crystal	system	method	on-site force constant of Hf along the softest direction [eV/Å²]	intermediate principal value of the onsite force-constant tensor Φii of the hafnium atom [eV/Å²]	on-site IFC of Hf (stiffest axis) [eV/Å²]
beta-silicon nitride	substitutional Hf impurity at the Si site, charge state -2	r2SCAN meta-GGA	20.5	38.9	39.5